First-principles data

| Formula | Symmetry | Case | Method | Remark | Result |
|---|---|---|---|---|---|
| Nb3Sb | Pm-3n | - | PBE | - | electronic DOS in a window of about ±0.4 eV centered on the Fermi energy 0.609 states/eV per atom; G_Hill 82.48 GPa; isotropic Young's modulus in the Voigt–Reuss–Hill (VRH) scheme 213.4 GPa; elastic constant C11 312.6 GPa; elastic constant C12 102.1 GPa; elastic constant C44 70.01 GPa |
| D022 titanium trialuminide | I4/mmm, No. 139 | - | LDA | - | electronic DOS in a window of about ±0.4 eV centered on the Fermi energy 0.433 states/eV per atom |
| RuRhAl2 | P4/mmm | - | r²SCAN | doubtful | electronic DOS in a window of about ±0.4 eV centered on the Fermi energy 0.360 states/eV per atom |
| TiSnSe2Te2 | Pm, No. 6 | neutral Se vacancy defect (VSe) (next to 2 Sn and 1 Ti), 24-atom supercell | rev-vdW-DF2 | - | electronic DOS in a window of about ±0.4 eV centered on the Fermi energy 0.523 states/eV per atom |
| dhcp Al | P63/mmc | neutral Al vacancy (site 2 of 2), 48-atom cell | AM05 | doubtful | electronic DOS in a window of about ±0.4 eV centered on the Fermi energy 0.412 states/eV per atom |
| Zr4Al2CN | P-3m1 | P substituting for C, 1 in 4 | LAK | - | electronic DOS in a window of about ±0.4 eV centered on the Fermi energy 0.356 states/eV per atom |
| AlB2-type hafnium diboride | - | Ga substitutional on B (GaB), site fraction 1/16 | PBEsol | - | electronic DOS in a window of about ±0.4 eV centered on the Fermi energy 0.093 states/eV per atom |
| GeCSi6 | Pm, No. 6 | - | PBE | - | electronic DOS in a window of about ±0.4 eV centered on the Fermi energy 0.095 states/eV per atom |
| Hf2ZrTiTe8 | P2/m | - | PBE | doubtful: the average over energy may be far from the value at the Fermi level itself, and can even change the other way | electronic DOS in a window of about ±0.4 eV centered on the Fermi energy 0.352 states/eV per atom |
| Li2Mg | Cmcm | - | PBE | - | electronic DOS in a window of about ±0.4 eV centered on the Fermi energy 0.484 states/eV per atom |
| ZrAs | Fm-3m | neutral O interstitial, 32-atom cell | PBE | - | electronic DOS in a window of about ±0.4 eV centered on the Fermi energy 0.544 states/eV per atom |
| body-centered cubic lithium | - | neutral interstitial C atom (C_i), 54-atom supercell | r²SCAN | - | electronic DOS in a window of about ±0.4 eV centered on the Fermi energy 0.424 states/eV per atom |